First-principles data

Formula  Space group  Case  Method  Volume [Å³/atom]
Al$_{2}$CaO$_{6}$Zr  R32  -  PBEsol  10
In4AlN3As2  Cm  -  PET-OMAD-S (machine-learned potential)  18
LaScAl2O6  Imm2  +1.6% biaxial strain in the (001) plane  PBEsol  10
Ga2Te5  I4/m  +1% uniaxial strain along [100]  PET-OMat-S+D3(BJ) (machine-learned potential)  31